Computed values

r²SCAN+U run on tetragonal MnPaSi₂O₈ (I4̄m2) finished: DOS at the Fermi level (SOC included) = 0.12 per eV per atom
r2SCAN run on trigonal Ba₂PtZn₆ (P3̄m1) finished: density = 7.02 g/cm^3
r2SCAN run on Ni20Zn3B6 (Fm-3m) finished: ε″ (interband, 0.5 eV) = 93, ε″ (interband, 0.75 eV) = 104, ε″ (interband, 1 eV) = 57, ε″ (interband, 1.25 eV) = 39, ε″ (interband, 1.5 eV) = 27, ε″ (interband, 2 eV) = 17
r2SCAN run on Ba6Ag3O (Cmc21) finished: electric field gradient Vzz at O = 0.30 ×10²¹ V/m², EFG asymmetry (O) = 0.40, O NQCC (absolute value) = 0.184 MHz, highest pure quadrupole resonance frequency of oxygen = 0.054 MHz
r²SCAN+U run on monoclinic Sr₂MnNbO₆ (C2/c) finished: theoretical band gap Eg = 1.24 eV
HSE06 run on Rb2KMn3Br9 (R-3m) finished: theoretical band gap Eg = 4.55 eV
r2SCAN run on Li3NpV2Se6 (P-1) finished: abs(m_spin) on Np (SOC) = 3.06 μ_B, abs(m_spin) on V (SOC) = 2.13 μ_B, total spin moment (SOC included) = 7.88 μB per formula unit
r2SCAN run on monoclinic Mg₈NiZn₂ (C2/m) finished: elastic tensor component C44 = 40.3 GPa, elastic tensor component C55 = 20.2 GPa, elastic tensor component C66 = 26.7 GPa, elastic tensor component C15 = -7.1 GPa, elastic tensor component C25 = -0.6 GPa, elastic tensor component C35 = 9.9 GPa